Calculated properties

With r²SCAN+rVV10, we obtain for the etch step (*O)3Si(CH3) + HF(g) + H2O(g) → (*O)3SiF + CH4(g) + H2O(g) (HF replacing CH3, with H2O as the proton's relay) on amorphous SiO2 with 4.1 Si-CH3 per nm² (at the Si that starts bonded to O at 1.61, O at 1.64, O at 1.66 and C at 1.84 Å, whose 1.84 Å bond breaks, 1.45 nm² cell) (remark: not checked against measurements; one patch of a glass that a learned potential made; one site of one small amorphous model) a co-adsorption energy of the two reactant molecules (negative if bound) of -1.12 eV.